DFT results

compound	system	theory	remark	nuclear quadrupole coupling constant C_Q of ¹⁷O [MHz]
amorphous phase of InGaZnO₄ (3 K/ps quench)	O atom (bonded to 2 In, 1 Ga and 1 Zn at 1.88 to 2.26 Å), sample 2, generated by quenching, no defect introduced	r2SCAN with semicore states	such values missed their lab check; a learned potential made the glass	-2.99